First-principles data

Within PBEsol, TaCoAl₅ (#123) is found to have an E_f of -0.30 eV atom⁻¹.
Within vdW-DF-cx, MgZn₂O₃ (#71) (remark: doubtful: it includes the strain energy of another functional's geometry) is found to have an E_f of -1.94 eV atom⁻¹.